## BiBO3 in P21/c
r2SCAN meta-GGA results
D$_{calc}$: 6.78 g/cc
decomposition energy ΔE$_{d}$ (compound minus competing phases): 0 meV atom⁻¹

## CoNi$_{2}$ in P$\bar{3}$m1, no. 164
r2SCAN meta-GGA results
incompressibility: 219 GPa